Simulation summary

| crystal | symmetry | case | functional | remark | E_f [eV per atom] | lab value |
|---|---|---|---|---|---|---|
| Ga4Al4N2As5P | Cm | - | PBE | - | -0.42 | - |
| In2BrI | Amm2 | sheet, layer count 1 | rev-vdW-DF2 | - | -0.67 | - |
| In3AlGaAsSb4 | Cm | - | PBE | - | -0.15 | - |
| palladium nickel silicide PdNiSi2 | Pmc21 | - | PBEsol | - | -0.60 | - |
| MnPBr | Pca21 | - | PET-OMat-S (machine-learned potential) | not the ground state | -0.21 | - |
| Ga2Al2GeO8 | C2/m | - | PBE | doubtful: it includes the strain energy of another functional's geometry | -2.19 | - |
| Mo3ReS5Te2Se | Pm | - | PET-MAD-S 1.6 (machine-learned potential) | doubtful: it includes the strain energy of another functional's geometry | -0.60 | - |
| zirconium titanium silicide ZrTiSi2 | Pmn21 | - | PET-OMat-S (machine-learned potential) | - | -0.84 | - |
| titanium chromium tungsten carbide Ti2CrWC4 | R-3m | - | PBE | - | -0.44 | - |
| rock-salt RbCl | Fm-3m | - | LDA | doubtful: it includes the strain energy of another functional's geometry | -2.15 | formation enthalpy -435.4 kJ/mol, or -2.256 eV/atom (298 K) |
| orthorhombic MgSiN2 | Pna21 | - | r²SCAN | doubtful: it includes the strain energy of another functional's geometry | -1.42 | - |
| Li4C2S5O | P1 | - | PBEsol | - | -0.74 | - |
| YB6 | Pm-3m | - | PET-OMat-S (machine-learned potential) | - | -0.40 | - |
| Ga10P8SbAs | Pm | - | LDA | doubtful: it includes the strain energy of another functional's geometry | -0.32 | - |
| phenacite-type Ge3N4 | - | - | PBEsol | doubtful | -0.21 | Ge3N4 (phase not stated): formation enthalpy -15.1 kcal/mol, or -0.0935 eV/atom (298 K) |
| cadmium manganese telluride CdMnTe2 | P-3m1 | - | revPBE | doubtful: it includes the strain energy of another functional's geometry | -0.17 | - |